- β-Si₃N₄ (0001) with surface densities of 6.0 nm⁻² for NH₂ and 6.0 nm⁻² for NH, Ni atom (in C3NiO3; bonded to 3 C, and to N of the surface) of the adsorbed product of the step Ni(CO)4 → Ni(CO)3* + CO, 0.67 nm⁻² coverage: HSE06 ΔSCF on r²SCAN+rVV10 geometries (remark: not checked against measurements; the product may have lower forms; less sure for a transition metal in a compound) core-level Ni 2p3/2 binding-energy shift (relative to Ni bonded to 4 C in gaseous Ni(CO)4) -3.04 eV
- a Ge vacancy near the interface of HfO2 on Ge(001), 0.5 Å into the Ge from interface 1, the upper (001) face of Ge against HfO2, at a site bonded to 2 Ge + 2 O: HSE06 (remark: one site in one model; includes a wider rearrangement of the stack; this method missed its lab check; includes rebonding) vertical level above valence band of Ge (charge -1 to 0) 0.68 eV, mass-weighted displacement ΔQ between the charge states (0/-1) 13.6 amu^½ Å
- gas-phase dissociative electron attachment e⁻ + La(vinyl)3 → La(vinyl)2⁻ + C2H3: r²SCAN-D4//ωB97X-D3(BJ) (remark: not checked against measurements) thermochemical threshold energy at 0 K 2.48 eV
- splitting of chemisorbed CH₃CHCH into adsorbed CH₃CCH and a hydrogen adatom on Si-terminated Mo₅Si₃(110): harmonic transition-state theory on optB88-vdW//rev-vdW-DF2 (remark: the same calculation in rev-vdW-DF2 missed its lab check on barriers) log10 of the forward rate constant in s⁻¹ (200 °C) 6.4, log10 of the forward rate constant in s⁻¹ (300 °C) 7.5, log10 of the forward rate constant in s⁻¹ (400 °C) 8.3, log10 of the backward rate constant in s⁻¹ (300 °C, per site at unit coverages) 3.7
- zinc-blende GaAs (F-43m), interstitial Ir, charge +2, spin 1/2, about Cs symmetry, nucleus: Ga with 4 As at 2.44 to 2.47 Å, 4.1 Å from the atom with the most spin, mean of 2 alike: r²SCAN on HSE06 geometries net spin on the atom (in its Voronoi cell) 0.026 electrons
- gas-phase dissociation YCl2(OSiMe3)⁺ → YCl2 + OSiMe3⁺ (rearranged): ωB97M-V//ωB97X-D3(BJ) (remark: not checked against measurements) dissociation energy at 0 K 2.60 eV
- rutile magnesium difluoride (#136), Ptᵢ center, Δμi = 0 for all elements, relative to the elemental phases: HSE06 (remark: a lower state may be missing; a hybrid suits this metal reservoir poorly; not checked against measurements) formation energy with Fermi level in mid gap 6.75 eV, most stable charge with Fermi level in mid gap 1 e, formation energy with Fermi level at valence band top (charge +4) -5.20 eV, formation energy with Fermi level at valence band top (charge +3) -4.01 eV, formation energy with Fermi level at valence band top (charge +2) -2.07 eV, formation energy with Fermi level at valence band top (charge +1) 2.02 eV
- diamond-cubic Ge (Fd-3m), B on Ge's site next to Sb on Ge's site, at the measured lattice, charge 0, C3v symmetry, atom: the defect's B, with 3 Ge and 1 Sb as neighbours: r2SCAN on-site force constant (stiffest axis, with all other atoms held) 11.4 eV/Å², on-site force constant (middle axis, with all other atoms held) 11.4 eV/Å², on-site force constant (softest axis, with all other atoms held) 9.50 eV/Å²
- reaction TiCpCl3* → TiCl3* + (Cp)* on Si-terminated C54-TiSi2(111) precovered with 17.6 Ti per nm², surface cell area 1.36 nm²: harmonic transition-state theory on r²SCAN+rVV10//rev-vdW-DF2 (remark: the same calculation in rev-vdW-DF2 missed its lab check on clean surfaces' barriers; may include the slab's own magnetism; DFT didn't follow the whole path; may be too fast, as any rise to the separated fragments isn't counted) log10 of the reaction probability per collision from the gas (300 °C) 0.0
- zinc-blende cadmium(II) telluride (#216), Pb_Cd center, total magnetic moment 0 μB for q = +2 and 1 μB for q = +1: DD-r²SCAN (remark: such values missed their lab check) emission width at 0 K (electron capture at charge +2) 0.16 eV
- the aqueous cleavage of the Si-N bond of SiF3-N(SiH3)2 (a cluster model of silicon nitride) by HF, 6 further explicit waters, etchant at 1 mol/L, an alternative to the lowest path found, associative path: ωB97M-V/SMD//B3LYP-D4 (remark: this method missed its lab check; rough, as a constrained structure stands in for a saddle; ωB97M-V's Si-N barriers are far below those from measured etch rates) Gibbs energy barrier at 25 °C (largest rise from the reactants or any minimum reached first) 37.9 kJ/mol
- the aqueous cleavage of the Si-C bond of Si(OH)2F-CH3 (a cluster model of a low-k organosilicate) by OH⁻ with N(CH3)4⁺, 3 further explicit waters, etchant at 1 mol/L, its parts already together, associative path: B3LYP-D4/C-PCM (remark: this method missed its lab check; B3LYP-D4 and ωB97M-V disagree, so the saddle may be misplaced) Gibbs energy rise at 25 °C (between the two points that set ωB97M-V's barrier) 162.1 kJ/mol